Simulation summary

| Formula | Symmetry | System | Theory | Result |
|---|---|---|---|---|
| trigonal Mg3Zn2CdTe6 | P31m | (10-10) slab, 20.1 Å thick film | PBE0@PBE | calculated smallest direct gap 3.150 eV |
| trigonal MgCdAsCl | P3m1 | - | r²SCAN | lattice constant a 4.407 Å; lattice constant c 6.667 Å; density 3.659 g/cm³; mean distance to the nearest neighbour 2.544 Å; shortest distance between two atoms 2.495 Å |